## BaInO (space group Pmma)
PBEsol results
density: 6.62 g/cm³
energy above competing phases: 72 meV/atom
states at Fermi level: 0.20 per eV per atom

## Nb₂MoGa (space group P4₂/mmc)
r2SCAN results
net magnetic moment: 0.00 μB/atom